## WRu12 in Im-3, (001) surface, 3.6 Å film
DFT-HSE06 results
calculated E_gap: 0.00 eV

## AlGaFe in I4mm, no. 107, neutral iron-on-gallium antisite defect (FeGa), 27-atom cell
r²SCAN+rVV10 results
net spin magnetisation per cell: 14.95 μ_B
maximum local spin moment: 2.801 μ_B

## InAgMgSe2S in Cm, no. 8
DFT-PBEsol results
Hill shear modulus: 14.28 GPa
polycrystalline Young's modulus (Hill): 39.35 GPa
largest normal-mode wavenumber at the simulation cell's Brillouin-zone center: 316.1 cm-1
MgAgInSe3–MgAgInS3 mixing energy (Cm endmembers as reference): 11.8 meV per atom
Hill-averaged Poisson ratio: 0.378
longitudinal wave speed c_L in a polycrystal: 3.930 km/s

## Hf3N2O3 in Cm
DFT-r2SCAN results
a: 10.42 Å
unit-cell parameter b: 4.026 Å
cell length c: 10.49 Å

## La2CrIr3P4 in P-4m2, neutral Cr-on-P antisite (site 1 of 3), 30-atom cell
mBEEF results
remark: not the ground state
electronic density of states near the Fermi level (within about 0.4 eV): 0.415 states/eV per atom
spin polarization near the Fermi level: 4.68 %
net spin magnetisation per cell: 11.1 μ_B
maximum local spin moment: 3.162 μ_B

## Ni5Rh4 in I4/mmm, no. 139, (100) facet, 3.9 Å film
DFT-r2SCAN results
magnetic moment per atom: 1.07 μB/atom

## Ta4Zr2C5Si in Pm, no. 6, neutral carbon monovacancy (VC) (site 1 of 5), 24-atom cell, from the pure elements
DFT-PBEsol results
E_f: 0.49 eV

## AgKF3 in Pnma, no. 62, (001) facet, 12.0 Å film
HISS results
remark: doubtful: it includes the strain energy of another functional's geometry
surface energy γ: 0.07 J/m^2

## Cd2Dy in P6/mmm, no. 191, (11-20) facet, 7.4 Å film
DFT-PBEsol results
magnetic moment per atom: 1.66 μB/atom

## Ga2AlCu2Sc in Cccm, no. 66
DFT-HSE06 results
calculated E_gap: 0.00 eV

## Au2LaCa2 in P4/mbm, no. 127, (101) facet, 7.6 Å film
DFT-HSE06 results
electronic density of states near the Fermi level (within about 0.2 eV): 0.621 states/eV per atom

## PtCoO2 in R-3m, Au substituting for Pt, 1 in 7
DFT-HSE06 results
remark: doubtful: it includes the strain energy of another functional's geometry
energy of substitution: 1.32 eV

## Co2IrTi3 in P-3m1, no. 164, (10-10) facet, 7.3 Å film
vdW-DF-cx results
remark: doubtful
maximum local spin moment: 0.004 μ_B

## In9Rh2 in P2_1/c, no. 14, rhodium-site cobalt (CoRh), 1 in 8
r²SCAN+rVV10 results
energy of substitution: 1.70 eV

## ordered Hf2.5Ti0.5MoC2N2 in C2, no. 5
DFT-r2SCAN results
enthalpy of formation: -1.27 eV per atom

## Y2Pt3ZnCd2 in Cm
DFT-r2SCAN results
average volume per atom: 20.1 Å³/atom